DFT results

| Formula | Space group | System | Functional | Remark | Result |
|---|---|---|---|---|---|
| Ta$_3$C$_2$P | R32 | - | DFT-PBEsol | - | volume 13 A^3/atom |
| AlGa$_4$P$_4$As | Imm2 | (100) surface, 3.9 Å film | MS2 | doubtful: it includes the strain energy of another functional's geometry | surface energy per unit area 0.7 J/m^2 |
| Al$_2$CuIr | - | film with its surfaces parallel to the (110) planes, about 8 Å thick, with Ti for the outermost Al | DFT-PBEsol | - | N(E) within ~0.2 eV of E$_F$ 0.618 states/eV per atom; spin polarization near the Fermi level 3.99 %; maximum local spin moment 0.071 μB |
| Mo$_2$WZrSi$_4$ | Pmm2 | - | DFT-PBE | - | N(E) within ~0.4 eV of E$_F$ 0.548 states/eV per atom |
| CdMgTe$_2$ | I-42d | (110) surface, 6.9 Å film | HSE06@PBE | - | calculated E$_g$^dir 2.700 eV |
| Al$_4$P$_3$As | R3m | (11-20) surface, 3.9 Å film | DFT (LDA) | - | calculated electronic band gap 2.1 eV |
| Bi$_2$SrO$_6$ | P-31m | Cl substitutional on O (ClO), 1 in 18 | DFT (r2SCAN) | doubtful: it includes the strain energy of another functional's geometry | ΔE$_{sub}$ 0.9 eV |
| In$_4$P$_3$As | Cm | (010) surface, 6.3 Å film | DFT-PBEsol | - | surface energy per unit area 0.6 J/m^2 |